At the B3LYP-D4/C-PCM level, the wet step in which water, helped by H₃PO₄, hydrolyses the Si-O bond of Si(OH)₃-OSi(CH₃)₃ (silylated oxide or low-k film cluster model) in aqueous solution (3 additional explicit water molecules, 1 M etchant, associative mechanism) (remark: this method missed its lab check) shows a ΔG(lower → upper point) at T = 25 °C using the barrier-determining pair from ωB97M-V of 84.4 kJ/mol.
According to HISS + transition-state theory with r²SCAN prefactors, H interstitial defect in amorphous In₂O₃ (180-atom cell, configuration 6) (remark: a learned potential made the glass; the activation energy is too high, to judge by measurements) has a defect diffusivity at 100 °C in charge state +1, as log10(D in cm²/s) of -20.8 and a defect diffusivity at 200 °C in charge state +1, as log10(D in cm²/s) of -16.6.